First-principles data

- m-ZrO₂, Te on the O site (Te_O), charge +2, on the O site with 3 Zr at 2.05 to 2.16 Å, atom: Te with 3 O at 2.17 to 2.64 Å and 7 Zr at 2.63 to 3.62 Å, part of the defect: r2SCAN meta-GGA ground-state q_Bader(Te) 0.22 e